We ran r2SCAN0 on Zn2CdHg2Se2Te3 (space group P1) (54% unlike-species pairs, P1 ordering) (remark: doubtful: it includes the strain energy of another functional's geometry) and found that its energy relative to the Cm order with 54% unlike pairs is 0.063 meV/atom.